Calculated properties

When yttrium oxide hydroxide nitrate (P2₁) is calculated with r2SCAN, the energy offset between the first and second valence bands is 0.00 eV.

When La3Au2Zn9 (Immm) is calculated with r2SCAN, the width of the hyperbolic frequency range is 0.00 eV and the average imaginary part of the interband relative permittivity (800–2500 nm) is 52.

When CsHgBr₃ (Pm3̄m) is calculated with r²SCAN+rVV10, the density of states at the Fermi energy is 0.14 per eV per atom.

When SrSn₄ (Imma) is calculated with r2SCAN, the strontium 4d density of states at the Fermi energy per eV per strontium atom is 0.29, the tin 5s density of states at the Fermi energy per eV per tin atom is 0.073 and the tin 5p density of states at the Fermi energy per eV per tin atom is 0.38.

When Ca2MgAu (P4/mmm) is calculated with r2SCAN, the DOS at E_F with SOC is 0.65 per eV per atom.

When Rb2Tl2ZnF6 (C2/m) is calculated with r2SCAN, the hole eff. mass (b direction) is 2.0 m0, the hole mass 17° off [101] is 2.3 m0 and the hole mass 12° off [101̄] is 19 m0.

We ran r2SCAN on CaGe₃ (R3̄m) and found that its Ge–Ge nearest-neighbor distance is 2.61 Å and its nearest-neighbour Ca–Ge distance is 3.14 Å.

When Sc₂Pt₉Ag (P4/mmm) is calculated with r2SCAN, the main component V_zz of the EFG tensor at Sc is -0.32 ×10²¹ V/m², the Sc-site field-gradient asymmetry parameter is 0.00, the unsigned quadrupole coupling constant (QCC) of Sc is 1.71 MHz, the Sc NQR frequency ν_NQR (highest line) is 0.367 MHz, the main component V_zz of the EFG tensor at Ag is 1.75 ×10²¹ V/m² and the Ag-site field-gradient asymmetry parameter is 0.00.